Simulation summary

We ran MACE-MPA-0 (machine-learned potential) on Hg2Cd3Se4Te (Imm2) and found that its G_VRH is 13.24 GPa, its VRH Young's modulus is 35.58 GPa, its Poisson's ratio (Hill) is 0.343, its longitudinal acoustic velocity (polycrystalline average) is 3.000 km s⁻¹, its transverse sound velocity v_t of the polycrystalline aggregate is 1.465 km s⁻¹ and its Debye temperature from elastic constants is 154.7 K.
We ran PET-OMat-S (machine-learned potential) on FeCoNi3 (R3m) and found that its G_VRH is 88.91 GPa, its VRH Young's modulus is 227.7 GPa, its C11 is 316.5 GPa, its C12 is 122.3 GPa, its C13 is 79.44 GPa and its C33 is 359.2 GPa.
We ran MACE-MPA-0 (machine-learned potential) on Fe5Co6In (Immm) and found that its G_VRH is 94.09 GPa, its VRH Young's modulus is 242.9 GPa, its Poisson's ratio (Hill) is 0.291, its longitudinal acoustic velocity (polycrystalline average) is 6.143 km s⁻¹, its transverse sound velocity v_t of the polycrystalline aggregate is 3.337 km s⁻¹ and its Debye temperature from elastic constants is 480.9 K.
We ran GFN1-xTB (tight binding) on aluminium arsenide (Pa-3) (using the GaAs cell parameters) and found that its G_VRH is 28.03 GPa, its VRH Young's modulus is 65.06 GPa, its C11 is 72.52 GPa, its C12 is 11.66 GPa, its C44 is 26.53 GPa and its Poisson's ratio (Hill) is 0.161. Experimentally, unstrained AlAs (F-43m) has a shear modulus of 42.4 GPa, a Young's modulus of 116 GPa and a Poisson's ratio of 0.27.